Calculated properties

- ScZn11Al (space group C2/m): r²SCAN mean atoms-in-molecules (AIM) basin volume for Sc 12.8 Å3, mean atoms-in-molecules (AIM) basin volume for Zn 15.5 Å3, mean atoms-in-molecules (AIM) basin volume for Al 10.4 Å3
- CsCmPo2 (space group R-3m): r²SCAN+rVV10 mean atoms-in-molecules (AIM) basin volume for Cs 41.3 Å3, average Bader volume of Cm 23.7 Å3, mean atoms-in-molecules (AIM) basin volume for Po 53.1 Å3